DFT results

We ran r²SCAN on the 193Ir Mössbauer spectrum of NiIr2F9 [P321] and found that its isomer shift against Ir metal (Ir) is -2.57 mm/s.